First-principles data

Formula & Symmetry & Case & observed & Functional & Remark & Result \\
\hline
Au2 Cu1 & P$\bar{3}$m1 & - & - & DFT-PBE & doubtful & electronic density of states near the Fermi level (within about 0.4 eV) 0.324 states/eV per atom \\
Cu3Au-type VIr$_3$ & - & (111) surface plane, film thickness 4.4 Å & - & PET-MAD-S 1.6 (machine-learned potential) & - & surface formation energy 2.64 J m-2 \\
Hf1 Ni2 Sn2 Ti1 & Pmn2$_1$ & (110) surface plane, film thickness 7.6 Å & - & DFT-r2SCAN & - & electron work function 4.01 eV \\
Na1 O2 Sc1 & R$\bar{3}$m & substitutional magnesium impurity at the sodium site, +4.5% biaxial strain in the (0001) plane, 1/7 doping & - & PBE+D2 & doubtful: it includes the strain energy of another functional's geometry & energy of substitution 1.45 eV \\
C1 O4 Sn1 & I$\bar{4}$ & (100) surface plane, film thickness 7.3 Å & - & PBE+D3 & - & ionization energy 8.09 eV \\
Nb1 S1 Se1 & R3m & free-standing 2D crystal, thickness 1 layer & - & WC & - & calculated E$_{gap}$ 0.00 eV \\
Hf1 S1 Se3 Sn1 & P3m1 & substitutional bromine impurity at the sulfur site, substitution level 1/4 & - & r2SCAN+rVV10 & - & calculated largest eigenvalue gap in the neighborhood of the Fermi level 0.475 eV; calculated energy gap between occupied and unoccupied states 0.000 eV \\
Mo4 Sc1 Ta1 & F$\bar{4}$3m & substitutional tungsten impurity at the tantalum site, substitution level 1/4 & - & DFT-PBE & - & a-axis lattice constant 7.487 Å; ⟨d⟩ from the doped site to its 16 NNs 3.129 Å; change in average atomic volume -0.587 % \\
Ba2Pd7Hg3O14 & C2/m & - & - & DFT-r2SCAN & doubtful: it includes the strain energy of another functional's geometry & formation energy from the elements -0.98 eV per atom \\
rock-salt TiC & Fm-3m & (001) surface, 10.7 Å film & - & DFT-PBEsol & - & average nearest-neighbour interatomic distance 2.110 Å; height difference between the highest and lowest nuclei in the film 8.658 Å; minimum atomic pair distance r$_{min}$ 2.066 Å \\
zinc telluride (ZnTe) & P6$_4$22 & (10$\bar{1}$0) surface plane, film thickness 6.2 Å & - & DFT-PBEsol & - & average nearest-neighbour interatomic distance 2.574 Å; height difference between the highest and lowest nuclei in the film 3.889 Å; minimum atomic pair distance r$_{min}$ 2.557 Å \\
ε-Ag3Sn & Pmmn & (100) surface, 7.3 Å film & - & DFT-PBE & - & electron work function 4.37 eV \\
ordered ZnS$_{0.5}$Se$_{0.5}$ & P3m1 & - & - & DFT (LDA) & - & a-axis lattice constant 3.843 Å; lattice parameter c 12.60 Å \\
α-silicon nitride & P31c & substitutional aluminum impurity at the silicon site (site 2 of 2), substitution level 1/12 & - & DFT-PBEsol & - & energy of substitution 1.63 eV \\
Pd8Sn3PbGe4 & Cm & - & - & DFT (LDA) & - & formation energy from the elements -0.50 eV per atom \\
Rh1 Ti1 & P$\bar{6}$m2 & - & - & DFT-PBE & - & electronic density of states near the Fermi level (within about 0.2 eV) 1.454 states/eV per atom; mean Fermi velocity ⟨v$_F$⟩ 2.672 10⁵ m/s \\
ZB indium arsenide & - & (110) surface plane, film thickness 12.9 Å & electron affinity 4.9 eV (single crystal, (110) face, photoelectric threshold minus gap) & DFT-PBE & - & electron affinity (EA) 4.22 eV \\
Mg2 Sb3 & P$\bar{3}$m1 & (11$\bar{2}$0) surface plane, film thickness 7.2 Å & - & DFT-r2SCAN & doubtful: it includes the strain energy of another functional's geometry & surface formation energy 0.39 J m-2 \\
Hf3 S5 Se1 & P31m & free-standing 2D crystal, thickness 1 layer & - & PBE+D3(BJ) & - & electron affinity (EA) 5.09 eV \\
Nb2W2Mo & C2/m & - & - & PET-MAD-S 1.6 (machine-learned potential) & - & cell volume per atom 16.7 A^3/atom \\
Cu4 Zn1 & I4/m & - & - & PET-MAD-S 1.6 (machine-learned potential) & - & cell volume per atom 11.9 A^3/atom \\
CsCl-type CsI & Pm-3m & (110) surface, 9.6 Å film & CsI (Pm-3m): electron affinity 0.1 eV & PBE+D3(BJ) & - & electron affinity (EA) 1.48 eV \\
ordered GeSe$_{0.5}$Te$_{0.5}$ & Cm & (010) surface plane, film thickness 12.1 Å & - & HSE06@PBE & - & calculated minimum direct band gap 1.290 eV \\
Co1 Cu1 Ni2 & Pmm2 & (110) surface plane, film thickness 8.0 Å & - & DFT-PBEsol & - & electron work function 5.13 eV \\